r²SCAN+rVV10 predicts that a C atom (in a molecule with no bond to the surface; bonded to H and 2 C; one of 5 alike) of intact adsorbed PhSH on a-SiO2 with OH coverage of 4.1 nm⁻² (surface concentration Γ = 0.69 nm⁻²) (remark: one small patch, and a learned potential made the glass; the surface is metastable, as it has a lower form) has a carbon–hydrogen bond length of 1.08 Å, a carbon–carbon bond length of 1.39 Å and a perpendicular height above the outermost heavy atom of the adsorbate-free substrate of -1.8 Å.

r²SCAN+rVV10 predicts that a C atom (bonded to H, N and C; one of 2 alike) of intact adsorbed pyridine on clean α-Al2O3(0001) (surface concentration Γ = 0.73 nm⁻²) has a carbon–hydrogen bond length of 1.09 Å, a carbon–nitrogen bond length of 1.34 Å, a carbon–carbon bond length of 1.38 Å and a perpendicular height above the outermost heavy atom of the adsorbate-free substrate of 2.8 Å.